Task: estimate the DFT-r2SCAN result for one impact of a neutral 15 eV Ar atom on bare amorphous Al2O3 (incident along the normal, aimed at a point 0.1 Å from the middle of the widest gap between the top atoms, on a line that passes 0.60 Å from O 1.6 Å below the top and 1.78 Å from Al 1.7 Å below the top, slab at 0 K, at the moment of the greatest force on the projectile) (remark: not checked against measurements; one trajectory, not a mean; a learned potential made the glass).
Answer: potential energy referenced to the undisturbed surface and a distant projectile 5.60 eV

Q: What does PBEsol on r2SCAN geometries give for one impact of a neutral 25 eV Ar atom on monolayer of WSe2 (incident along the normal, on a line that passes 0.51 Å from Se at the top and 1.48 Å from W 1.7 Å below the top, slab at 0 K, at the moment of the greatest force on the projectile) (remark: not checked against measurements; one trajectory, not a mean)?
A: The potential energy referenced to the undisturbed surface and a distant projectile is 15.14 eV.

Q: What does RPBE on r2SCAN geometries give for one impact of a neutral 25 eV C atom on bare Si(100), with buckled dimers (p(2×2)) (incident along the normal, on a line that passes 1.79 Å from Si at the top and 0.84 Å from Si 1.4 Å below the top, slab at 0 K, at the moment of the greatest force on the projectile) (remark: not checked against measurements; one trajectory, not a mean)?
A: The potential energy referenced to the undisturbed surface and a distant projectile is 7.80 eV.

Task: estimate the DFT-r2SCAN result for one impact of a neutral 5 eV O atom on single layer of MoS2 (incident along the normal, aimed at a point 0.1 Å from the highest Mo atom, on a line that passes 1.77 Å from S at the top and 1.80 Å from S at the top, slab at 0 K, at the moment of the greatest force on the projectile) (remark: not checked against measurements; one trajectory, not a mean).
Answer: potential energy referenced to the undisturbed surface and a distant projectile 1.83 eV